orthorhombic BaPbMgF6 (Cmcm) / r2SCAN meta-GGA (remark: doubtful: the cell and its end members may not have kept one structure) / excess enthalpy over a mechanical mixture of I4/mmm Ba2MgF6 and I4/mmm Pb2MgF6 -18.23 meV per atom
BaPb3Mg2F12 (Amm2) / DFT-LDA (remark: doubtful: it includes the strain energy of another functional's geometry) / excess enthalpy over a mechanical mixture of I4/mmm Ba2MgF6 and I4/mmm Pb2MgF6 -7.878 meV per atom